Calculated properties

| crystal | space group | theory | remark | electron effective mass m* [mₑ] |
|---|---|---|---|---|
| SnPb2SiO8 | C2/m, monoclinic | r2SCAN | - | 0.16 |
| CaAg2S2 | I4/mmm, tetragonal | PBEsol | - | 0.14 |
| Ca3CdO4 | Pmmm, orthorhombic | WC | - | 0.34 |
| ThTlInF6 | P-6, hexagonal | r2SCAN | - | 0.56 |
| AgInSe2O8 | C2/m, monoclinic | PBEsol | - | 0.40 |
| Na2LaInTe4 | P2/m, monoclinic | MVS | - | 0.38 |
| ScAsO4 | Pbcn, orthorhombic | r2SCAN | doubtful: two programs disagree under PBEsol | 1.90 |
| K4Se3S | P3m1, trigonal | LDA | - | 0.44 |
| NiZrF6 | R-3, rhombohedral | HISS | doubtful | 1.70 |
| RbAlTe2 | C2/c, monoclinic | r2SCAN+D3(BJ) | - | 0.73 |
| LaMoN3 | Pmc21, orthorhombic | r2SCAN+SOC | - | 0.87 |
| KAg2SbCl6 | R-3, rhombohedral | LDA | - | 0.89 |
| Ag3Al2GaSe6 | C2, monoclinic | PBEsol | - | 0.07 |
| Al2VAsO8 | F-43m, cubic | PBEsol+U | - | 0.41 |
| Ba2LuAsO6 | Fm-3m, cubic | PBEsol | - | 0.37 |
| Ba2In2O5 | P21/c, monoclinic | LMBJ | - | 0.58 |
| LiCa2PO | P4/mmm | LDA | - | 0.19 |
| InAl2P2As | I-4m2, tetragonal | PBEsol | doubtful | 0.33 |
| Rb2InBiBr4Cl2 | P1, triclinic | PBEsol | - | 0.28 |
| Te5Se3O16 | Pm | PBEsol+D3(BJ) | - | 0.83 |
| LiAgSe | Cmme | PBEsol | doubtful | 0.29 |
| Mg3ZnS2Te2 | Pmm2, orthorhombic | OFR2 | - | 0.22 |
| Ga5AlAs6 | C222, orthorhombic | HSE06 | - | 0.07 |
| CsTlCu2Cl4 | I222 | r2SCAN | doubtful | 1.13 |
| In2Ga4PAs5 | Pmm2, orthorhombic | r2SCAN | - | 0.05 |
| MgCdHgS3 | Imm2, orthorhombic | r2SCAN | - | 0.17 |
| CsIBr2 | P63/mmc | PBEsol | - | 0.99 |
| LiFeCl4 | I-4 | PBEsol | - | 4.93 |
| CuGaSTe | I212121, orthorhombic | PBEsol | doubtful: the gap is so narrow that the bands may be inverted | 0.06 |
| Fr2Na6Te3Se | Fmm2 | SCAN | - | 0.25 |
| CdZn3Sn2O8 | R-3m | AM05 | - | 0.17 |
| Sr2TlGa3P4 | Cm, monoclinic | HSE06 | - | 0.11 |